[LAK on r2SCAN geometries] a-InZnO (In:Zn = 1:5), O atom (bonded to 1 In and 3 Zn; 3.30 Å from the defect) at an O vacancy holding one H (charge -1; as H on metal; the missing O was bonded to 2 In and 1 Zn; nearest metals In at 1.7 Å, Zn at 1.8 Å, In at 2.6 Å, Zn at 2.8 Å and In at 3.0 Å) (remark: such values missed their lab check; a learned potential made the glass; it may ionize in a larger cell; metals trap two of the electrons, and in HSE06 such forms are almost never as stable as charge +1): quadrupole coupling C_Q of ¹⁷O = 2.58 MHz
[DFT (r2SCAN)] amorphous In-Ga-Zn oxide (In:Ga:Zn = 3:2:1), O atom (bonded to 4 In at 2.11 to 2.40 Å), defect-free, quenched sample 7 (remark: such values missed their lab check; a learned potential made the glass): quadrupole coupling C_Q of ¹⁷O = -2.82 MHz, field-gradient asymmetry η = 0.43
[DFT (r2SCAN)] a-In–Ga–Zn–O with cation ratio In:Ga:Zn = 1:1:4, O atom (bonded to 1 In and 3 Zn at 1.96 to 2.09 Å), melt-quench model no. 6, without defects (remark: such values missed their lab check; a learned potential made the glass): quadrupole coupling C_Q of ¹⁷O = -2.85 MHz, field-gradient asymmetry η = 0.64
[HSE06 on r2SCAN geometries] a-In–Ga–Zn–O with cation ratio In:Ga:Zn = 1:4:1, O atom (bonded to 3 Ga at 1.84 to 1.98 Å), melt-quench model no. 3, without defects (remark: such values missed their lab check; a learned potential made the glass): quadrupole coupling C_Q of ¹⁷O = 5.46 MHz